When O substituting for N (site 2 of 6) in In2AlN3 (P3m1) (1 in 18) is calculated with LDA (remark: doubtful: it includes the strain energy of another functional's geometry), the ΔE_sub is -2.03 eV.
We ran PET-MAD-S 1.6 (machine-learned potential) on substitutional Te on the Se site (6-fold site) in Ba3 Mg1 Se8 Y3 (R-3m) (1 in 16) and found that its ΔE_sub is 1.10 eV.
When substitutional W on the Ta site (site 4 of 5) in Mo1 Ta7 (Pmmm) (1 in 28) is calculated with HSE06, the ΔE_sub is -0.04 eV.
We ran PBEsol on substitutional Bi on the Ca site (site 3 of 3) in calcium metagermanate wollastonite (P-1) (1 in 6) and found that its ΔE_sub is 6.21 eV.
We ran PBEsol on Zn substituting for Pd in PdNi2Sn (P4/mmm) (1 in 8) and found that its ΔE_sub is 0.29 eV.
We ran optPBE-vdW on substitutional Ge on the Bi site in Bi1 O3 Y1 (C2/c) (1 in 8) (remark: doubtful: it includes the strain energy of another functional's geometry) and found that its ΔE_sub is 0.56 eV.
When substitutional Ru on the Si site in CdI2-type silicon disulfide (1 in 9) is calculated with LDA (remark: doubtful: it includes the strain energy of another functional's geometry), the ΔE_sub is 1.13 eV.
When substitutional Ga on the Si site (site 2 of 3) in C2 Si1 V1 (P3m1) (1 in 12) is calculated with r²SCAN, the ΔE_sub is 1.16 eV.
When substitutional Zn on the Al site (next to 6 Al, 3 Ta and 3 Ti) in Al2 C3 Ta2 Ti3 (R3m) (1 in 8) is calculated with SevenNet-l3i5 (machine-learned potential), the ΔE_sub is 0.53 eV.
We ran r²SCAN on Te substituting for Ge in post-perovskite MgGeO3 (Cmcm) (1 in 6) and found that its ΔE_sub is 4.60 eV.
When substitutional Mg on the Ga site (site 3 of 5) in Ga5 In2 P3 Sb4 (P1) (1 in 15) is calculated with PBEsol, the ΔE_sub is 0.41 eV.
When substitutional Cu on the Zn site in As1 Ba2 N1 Zn1 (P2_1/m) (1 in 8) is calculated with r²SCAN+D3(BJ) (remark: doubtful: it includes the strain energy of another functional's geometry), the ΔE_sub is 1.07 eV.
We ran r²SCAN on substitutional Cd on the Ta site in Ta2Si (ditantalum silicide) (I4/mcm) (1 in 16) and found that its ΔE_sub is 2.53 eV.
We ran PBEsol on substitutional Ir (site 2 of 2) in 4H-germanium (1 in 32) and found that its ΔE_sub is 0.94 eV.
When substitutional Fe on the vanadium site in Si6 Ti1 V2 (C222) (1 in 8) is calculated with MS-B86bl (remark: doubtful: it includes the strain energy of another functional's geometry), the ΔE_sub is 1.22 eV.
We ran HSE06 on substitutional Fe on the Nb site in cubic pyrochlore calcium pyroniobate (1 in 8) and found that its ΔE_sub is 7.56 eV.
We ran MACE-MPA-0 (machine-learned potential) on substitutional P on the N site (next to 1 Li, 1 Nb and 4 Sc) in Li1 N4 Nb1 Sc2 (Fmm2) (1 in 16) and found that its ΔE_sub is 3.04 eV.
We ran PBEsol on substitutional Se on the Te site in Mn1 Pd2 Te4 (I4_1/amd) (1 in 16) and found that its ΔE_sub is -0.11 eV.
We ran MS-PBEl on substitutional Ca on the Ba site in Ba2 Bi1 I1 (R-3m) (1 in 14) (remark: doubtful: it includes the strain energy of another functional's geometry) and found that its ΔE_sub is 0.61 eV.
We ran r²SCAN on Zr substituting for Sr (site 3 of 3) in Sr3CaRu2O9 (P21/c) (1 in 12) (remark: not the ground state) and found that its ΔE_sub is -1.50 eV.
We ran HSE06 on substitutional O on the N site (site 2 of 3) in N5 Ti2 W3 (P-6m2) (1 in 20) and found that its ΔE_sub is -0.19 eV.
When substitutional Cs on the Ba site (site 1 of 2) in 4H-barium ruthenate (P6_3/mmc) (1 in 8) is calculated with BEEF-vdW (remark: doubtful: it includes the strain energy of another functional's geometry), the ΔE_sub is 3.51 eV.
When substitutional Au on the Pd site in Pd1 Ta3 (Pm-3n) (1 in 8) is calculated with r²SCAN+D3(BJ)-ATM, the ΔE_sub is 0.44 eV.
We ran MS-PBEl on Lu substituting for Pt (next to 10 Pt and 2 Ti) in TiPt8 (I4/mmm) (1 in 24) (remark: doubtful: it includes the strain energy of another functional's geometry) and found that its ΔE_sub is -2.18 eV.
When P substituting for N in Ti3Zn3N (Fd-3m) (1 in 4) is calculated with PBEsol, the ΔE_sub is 1.99 eV.
We ran optB88-vdW on substitutional P on the Se site in ordered Sn0.5Ge0.5Se0.5Te0.5 (Cm) (1 in 9) (remark: doubtful: it includes the strain energy of another functional's geometry) and found that its ΔE_sub is 1.06 eV.
We ran LDA on Ge substituting for N in SiC2N4 (Pn-3m) (1 in 16) (remark: doubtful: it includes the strain energy of another functional's geometry) and found that its ΔE_sub is 5.70 eV.
When substitutional Ga on the Sn site in Ca6 O8 Sn1 (Fm-3m) (1 in 4) is calculated with SCAN+rVV10 (remark: doubtful: it includes the strain energy of another functional's geometry), the ΔE_sub is 2.21 eV.
When substitutional Si on the Al site in Al1 Nb1 Pd2 (P4/mmm) (1 in 8) is calculated with MACE-MPA-0 (machine-learned potential), the ΔE_sub is 0.74 eV.
We ran MACE-MPA-0 (machine-learned potential) on substitutional Br on the S site in Cu2 S2 Si1 Te2 Zn1 (C2) (1 in 8) and found that its ΔE_sub is 0.51 eV.
When substitutional As on the Se site (site 4 of 5) in ordered HfS0.5Se1.25Te0.25 (Pm) (1 in 20) is calculated with r²SCAN (remark: doubtful: it includes the strain energy of another functional's geometry), the ΔE_sub is 2.34 eV.
We ran r²SCAN+SOC on S substituting for P (8-fold site) in La2Cu2P3 (P-1) (1 in 12) (remark: doubtful: it includes the strain energy of another functional's geometry) and found that its ΔE_sub is -0.84 eV.